DFT results

formula & symmetry & case & functional & calculated Eg [eV] \\
\hline
ordered W0.5Mo0.5Co3 & P-6m2 & at 2.5 GPa & PW91 & 0.00 \\